Computed values

A neutral antimony-site vacancy (V_Sb) (site 4 of 4) in In3AsSb2 [P3m1, #156] (36-atom supercell, elemental reference states) was studied in MACE-MPA-0+D3(BJ) (machine-learned potential), where its E_form equals 1.41 eV.

A neutral Ba vacancy in BaSrZn2 [R3m] (28-atom cell, from the pure elements) was studied in r²SCAN, where its E_form equals 1.63 eV.

A neutral calcium-on-yttrium antisite (Ca_Y) in CaYSeS [R3m, #160] (28-atom supercell, elemental reference states) was studied in vdW-DF2 (remark: doubtful: it includes the strain energy of another functional's geometry), where its E_form equals -0.67 eV.

A neutral sulfur-on-selenium antisite (S_Se) (site 1 of 7) in Cd6Zn2SSe7 [P3m1, #156] (48-atom supercell, elemental reference states) was studied in r2SCAN+D3(BJ)-ATM (remark: doubtful: it includes the strain energy of another functional's geometry), where its E_form equals -0.06 eV.